DFT results

formula & symmetry & case & functional & computed E$_{g}$ [eV] & experimental value \\
\hline
Ga2NAs & R3m & at 6 GPa & HISS & 0.00 & - \\
Rb$_{2}$RuO$_{2}$Cl$_{4}$ & #139 & - & DD-RSH-CAM & 5.22 & - \\
TaIrCoNi & #119 & cell parameters taken from TaIrPtNi & DFT-HSE06 & 0.00 & - \\
HfSn$_{2}$O$_{6}$ & #162 & - & LDA+U & 2.59 & - \\
Cd$_{5}$HgZn$_{2}$Se$_{8}$ & #156 & - & DFT-HSE06 & 1.13 & - \\
rock-salt NaF & Fm-3m & +1.5% biaxial strain in the (111) plane & DFT-r2SCAN & 7.21 & unstrained NaF (Fm-3m): band gap = 11.5 eV (approximate value) \\
AgSnGaF6 & P312 & -1% biaxial strain in the (11-20) plane & HSE03 & 3.93 & - \\
KCaSb & P4/nmm & - & WC & 1.47 & - \\